First-principles data

CrMo3N4 in No. 187, (11-20) slab, film thickness 5.6 Å | DFT-PBEsol (remark: doubtful) | surface formation energy 2.57 J/m²